Simulation summary

1. monoclinic NaCaSiO3(OH) in #4: r2SCAN+rVV10 ρ 2.83 g/cc, E_hull (compound itself excluded from the hull) -11 meV atom⁻¹, atomisation energy per atom 5.40 eV/atom
2. tetragonal LaMnRhSi2 in #119: r2SCAN meta-GGA E_f -0.88 eV/atom